First-principles data

compound  case  theory  remark  shortest Sb-Ti distance from the solute [Å]  shortest Sb-Mo distance from the solute [Å]  shortest Sb-N distance from the solute [Å]  Bader charge of the Sb solute [e]  Voronoi volume of the Sb solute [Å³]
Sb segregant at the Ti-terminated Mo(110)/TiN(111) coincidence interface  most stable site, one solute atom per 0.98 nm², matched at 14:13 surface cells, rotated by 0.8°, TiN strained by 0.2% and -2.7%  r2SCAN  an idealized interface, with no sites tried inside the TiN  2.75  2.78  3.74  -0.87  17.1